MACE-MPA-0 (machine-learned potential) gives Mg6AuAg [I4/mmm] (remark: doubtful) an energy relative to the P4/mmm order with 33% unlike pairs of 3.727 meV/atom. GGA-PBE predicts that BaSrHf2O6 [Fm-3m] (remark: doubtful: it includes the strain energy of another functional's geometry) has an energy relative to the P4/mmm order with 33% unlike pairs of 4.037 meV/atom.